First-principles data

Calculations on the oxidative addition CoH(PF3)3(g) + Si2H6(g) → CoH(SiH3)2(PF3)3(g) with transition-state theory with Eckart tunneling on ωB97M-V//ωB97X-D3(BJ) (remark: this method missed its lab check on rates; overstated, as the saddle lies below the reactants; may be far slower at low pressure) yield a log10 of the per-collision reaction probability at 100 °C in the high-pressure limit of -3.2, a log10 of the per-collision reaction probability at 200 °C in the high-pressure limit of -3.8, a log10 of the per-collision reaction probability at 300 °C in the high-pressure limit of -4.1 and a log10 of the per-collision reaction probability at 400 °C in the high-pressure limit of -4.4.